Simulation summary

crystal; system; functional; remark; initial-state Zn 1s core-level binding energy shift relative to the Zn average in the defect-free film [eV]; initial-state Zn 1s core-level shift (CLS) from the same atom's binding energy in the pristine structure [eV]
a-InGaZnO4; "Zn atom (bonded to 4 O; 2.64 Å from the defect) at interstitial H (charge -1; as a hydroxyl; nearest metals Ga at 2.5 Å, Ga at 2.5 Å, Zn at 2.6 Å, Zn at 3.0 Å and In at 3.3 Å)"; r²SCAN; "not checked against measurements; a learned potential made the glass; it may ionize in a larger cell; metals trap two of the electrons, and in HSE06 such forms are almost never as stable as charge +1; includes a lasting rearrangement of the glass; without the cell's charged background, about 0.2 eV higher per unit of positive charge; with the core hole its sign may differ"; -0.41; -0.78